Task: estimate the r²SCAN + SOC result for electrons in Al$_{2}$GeSe (I$\bar{4}$2d).
Answer: Seebeck coefficient α for a doping density of 1e+18/cm³ at 900 K -613 uV/K, Seebeck coefficient α for a doping density of 1e+19/cm³ at 900 K -416 uV/K, Seebeck coefficient α for a doping density of 1e+20/cm³ at 900 K -229 uV/K and Seebeck coefficient α for a doping density of 1e+21/cm³ at 900 K -94 uV/K

Q: What does HSE06 + SOC give for electrons in SrYScTe$_{4}$ (P2/m)?
A: The Seebeck coefficient α for a doping density of 1e+18/cm³ at 900 K is -382 uV/K, the Seebeck coefficient α for a doping density of 1e+19/cm³ at 900 K is -427 uV/K, the Seebeck coefficient α for a doping density of 1e+20/cm³ at 900 K is -246 uV/K and the Seebeck coefficient α for a doping density of 1e+21/cm³ at 900 K is -98 uV/K.

Q: What does r²SCAN + SOC give for holes in Mo$_{3}$Al$_{8}$ (C2/m) (remark: The undoped crystal's own electrons and holes change the coefficient by 10 μV/K or more up to 10²⁰ per cm³ at 300 K, up to 10²¹ at 600 K and up to 10²¹ at 900 K, and the second set's often at heavier doping and lower temperature too. Those values, of which some even have their sign reversed, hang on the overlap, and on giving electrons and holes the same relaxation time. HSE06 gives these bands a gap of 0.18 eV)?
A: The Seebeck coefficient α for a doping density of 1e+18/cm³ at 900 K is -58 uV/K, the Seebeck coefficient α for a doping density of 1e+19/cm³ at 900 K is -56 uV/K, the Seebeck coefficient α for a doping density of 1e+20/cm³ at 900 K is -39 uV/K and the Seebeck coefficient α for a doping density of 1e+21/cm³ at 900 K is 78 uV/K.

Task: estimate the r²SCAN + SOC result for electrons in Ag$_{2}$SnSe$_{3}$ (Imm2) (remark: The undoped crystal's own electrons and holes change the coefficient by 10 μV/K or more up to 10¹⁹ per cm³ at 300 K, up to 10²⁰ at 600 K and up to 10²⁰ at 900 K, and the second set's often at heavier doping and lower temperature too. Those values hang on the overlap, and on giving electrons and holes the same relaxation time. r2SCAN can close a real gap).
Answer: Seebeck coefficient α for a doping density of 1e+18/cm³ at 900 K -35 uV/K, Seebeck coefficient α for a doping density of 1e+19/cm³ at 900 K -42 uV/K, Seebeck coefficient α for a doping density of 1e+20/cm³ at 900 K -95 uV/K and Seebeck coefficient α for a doping density of 1e+21/cm³ at 900 K -65 uV/K

Task: estimate the HSE06 + SOC result for electrons in Mg2TiTa2N6 (C2/m).
Answer: Seebeck coefficient α for a doping density of 1e+18/cm³ at 900 K -658 uV/K, Seebeck coefficient α for a doping density of 1e+19/cm³ at 900 K -461 uV/K, Seebeck coefficient α for a doping density of 1e+20/cm³ at 900 K -274 uV/K and Seebeck coefficient α for a doping density of 1e+21/cm³ at 900 K -117 uV/K

Q: What does r²SCAN + SOC give for holes in Dion–Jacobson layered perovskite CsSr$_{2}$Nb$_{3}$O$_{10}$?
A: The Seebeck coefficient α for a doping density of 1e+18/cm³ at 900 K is 831 uV/K, the Seebeck coefficient α for a doping density of 1e+19/cm³ at 900 K is 633 uV/K, the Seebeck coefficient α for a doping density of 1e+20/cm³ at 900 K is 434 uV/K and the Seebeck coefficient α for a doping density of 1e+21/cm³ at 900 K is 234 uV/K.

Q: What does r²SCAN + SOC give for holes in Cu2ZrTeS2 (C2/m) (remark: The undoped crystal's own electrons and holes change the coefficient by 10 μV/K or more up to 10¹⁹ per cm³ at 600 K and up to 10¹⁹ at 900 K, and the second set's often at heavier doping and lower temperature too. Those values hang on the gap, and on giving electrons and holes the same relaxation time. r2SCAN usually makes a gap too narrow. HSE06 gives these bands a gap of 0.65 eV)?
A: The Seebeck coefficient α for a doping density of 1e+18/cm³ at 900 K is 121 uV/K, the Seebeck coefficient α for a doping density of 1e+19/cm³ at 900 K is 157 uV/K and the Seebeck coefficient α for a doping density of 1e+20/cm³ at 900 K is 142 uV/K.

Q: What does r²SCAN + SOC give for electrons in Ag$_{2}$ZnSiO$_{4}$ (Pc) (remark: The undoped crystal's own electrons and holes change the coefficient by 10 μV/K or more up to 10¹⁸ per cm³ at 900 K, and the second set's often at heavier doping and lower temperature too. Those values hang on the gap, and on giving electrons and holes the same relaxation time. r2SCAN usually makes a gap too narrow. HSE06 gives these bands a gap of 2.18 eV)?
A: The Seebeck coefficient α for a doping density of 1e+18/cm³ at 900 K is -474 uV/K, the Seebeck coefficient α for a doping density of 1e+19/cm³ at 900 K is -308 uV/K and the Seebeck coefficient α for a doping density of 1e+20/cm³ at 900 K is -134 uV/K.